We ran harmonic transition-state theory on optB88-vdW//rev-vdW-DF2 on the reaction Ir(MeCp)(chd)* → Ir(MeCp)* + chd* on Ir(211) precovered with 1.6 (MeCp) per nm² (1.82 nm² cell, chd: 1,3-cyclohexadiene) (remark: the same calculation in rev-vdW-DF2 missed its lab check on clean surfaces' barriers; an adsorbate's ring lies on the surface, and has nearly left its metal; may be too fast, as any rise to the separated fragments isn't counted) and found that its log10 of the forward rate constant in s⁻¹ at 200 °C is 1.4, its log10 of the forward rate constant in s⁻¹ at 300 °C is 3.6 and its log10 of the forward rate constant in s⁻¹ at 400 °C is 5.1.
We ran r2SCAN ΔSCF on r2SCAN+rVV10 geometries on a surface Si atom (bonded to 4 Ni and Si, and to Si of the adsorbate; 0.2 Å above the adsorbate-free surface's top heavy atom; one of 2 alike) beside intact adsorbed SiF2 on bare NiSi(010), in the setting Pnma, whose b is the shortest axis (coverage 0.89 per nm²) (remark: its lab check passed, but had no case like this; the thin slab distorts; the surface is metastable, as it has a lower form; at best metastable, as a reacted form is lower) and found that its BE(Si 2p3/2) relative to the Fermi edge with single-line experimental calibration is 99.01 eV, its XPS chemical shift of Si 2p3/2 from the substrate component is -0.56 eV, its ΔBE_initial(Si 2p3/2) vs. substrate peak is -0.55 eV and its core-hole screening contribution to the Si 2p3/2 BE shift relative to the substrate signal is -0.01 eV.